Computed values

formula	case	functional	remark	transition level above valence band of monoclinic HfO2 (+2/+1) [eV]
vacant O site near the interface of (001)-oriented monoclinic HfO2 on amorphous SiO2	within a-SiO2, 2.0 Å beyond interface 1, first shell of 2 Si	r2SCAN	one site in one model; a metastable level in HSE06; the same calculation in HSE06 missed its lab check	3.43